{"formula": "MgSc2VO6", "sg": "P1", "case": "neutral O vacancy (site 1 of 6), 30-atom cell, from the pure elements", "xc": "HSE06", "defect formation energy [eV]": 4.6}
{"formula": "GeTe (germanium telluride)", "case": "neutral vacant Ge site (Va(Ge)) in a sheet, supercell size: 36 atoms, chemical potential limit: Ge-rich", "xc": "LDA", "remark": "doubtful: it includes the strain energy of another functional's geometry", "defect formation energy [eV]": 1.3}
{"formula": "MgLaNO", "sg": "#26", "case": "neutral vacant N site (Va(N)), supercell size: 32 atoms, reference: pure elements", "xc": "vdW-DF2", "remark": "doubtful: it includes the strain energy of another functional's geometry", "defect formation energy [eV]": 3.0}
{"formula": "In5NP2As2", "sg": "Cm", "case": "neutral In interstitial, 30-atom cell, from the pure elements", "xc": "r²SCAN", "defect formation energy [eV]": 2.4}
{"formula": "K4OBr2", "sg": "#139", "case": "neutral vacant K site (Va(K)) (14-fold site), supercell size: 35 atoms, reference: pure elements", "xc": "PBEsol", "defect formation energy [eV]": 2.0}
{"formula": "Cs2Al2P2S", "sg": "#12", "case": "neutral P-on-S antisite defect (P(S)), supercell size: 35 atoms, reference: pure elements", "xc": "r2SCAN+rVV10", "defect formation energy [eV]": 2.8}
{"formula": "BaSrZn2", "sg": "#160", "case": "neutral vacant Zn site (Va(Zn)) (site 2 of 2), supercell size: 28 atoms, reference: pure elements", "xc": "HSE06", "remark": "doubtful: it includes the strain energy of another functional's geometry", "defect formation energy [eV]": 0.8}
{"formula": "Ba5Ga2Al3Sn", "sg": "#187", "case": "neutral vacant Sn site (Va(Sn)), supercell size: 44 atoms, reference: pure elements", "xc": "PET-MAD-S 1.6 (machine-learned potential)", "defect formation energy [eV]": 2.6}
{"formula": "Zn6S5Se", "sg": "#157", "case": "neutral Se-on-S antisite defect (Se(S)) (site 1 of 2), supercell size: 36 atoms, reference: pure elements", "xc": "HSE06", "remark": "doubtful: it includes the strain energy of another functional's geometry", "defect formation energy [eV]": 0.3}
{"formula": "Sn2Ge5Si9", "sg": "#1", "case": "neutral vacant Sn site (Va(Sn)) (next to 1 Ge and 3 Si), supercell size: 32 atoms, reference: pure elements", "xc": "r²SCAN", "defect formation energy [eV]": 1.9}
{"formula": "CrPt2", "sg": "#69", "case": "neutral vacant Pt site (Va(Pt)), supercell size: 36 atoms, chemical potential limit: Cr-rich", "xc": "r²SCAN", "defect formation energy [eV]": 1.6}
{"formula": "NbW2MoCo8", "sg": "#156", "case": "neutral Mo-on-W antisite defect (Mo(W)) (next to 12 Co, 1 Mo and 3 W), supercell size: 36 atoms, reference: pure elements", "xc": "PET-OMat-S (machine-learned potential)", "defect formation energy [eV]": 0.0}